| Compound | Space group | Case | Method | Remark | Result |
|---|---|---|---|---|---|
| Mg4Au3In(10-10) slab | R-3m, rhombohedral | 5.4 Å thin film | PBEsol | doubtful: the cells may differ in a second way, such as a distortion that only some of them made, so their differences needn't come from the stated change | electron work function 4.00 eV |
| YGaF6 | Fm-3m, cubic | - | PBEsol | - | theoretical Eg^dir 6.709 eV |
| Cd5SSe3Te | R3m | (11-20) surface, 4.3 Å film | PBEsol | - | theoretical Eg^dir 1.941 eV |
| ordered Mg0.5Cd0.5S(11-20) slab | R3m, rhombohedral | 6.1 Å thin film | HSE06 | - | theoretical energy band gap 3.33 eV |
| ZrTiNbN3 | C2/c | (010) surface, 9.3 Å film | HSE12s | - | theoretical energy band gap 0.00 eV |
| RbSnCl2I(110) slab | P-1, triclinic | 4.6 Å thin film | r2SCAN | - | average nearest-neighbor distance ⟨dNN⟩ 2.742 Å; film thickness (nucleus to nucleus) 3.255 Å; shortest nearest-neighbor distance 2.507 Å |
| Pd4BiAs3 | Imm2 | - | PET-MAD-S 1.6 (machine-learned potential) | - | volume 18.4 Å^3/atom |
| pyrite palladium dinitride(001) slab | - | 7.3 Å thin film | HISS | - | theoretical energy band gap 0.36 eV |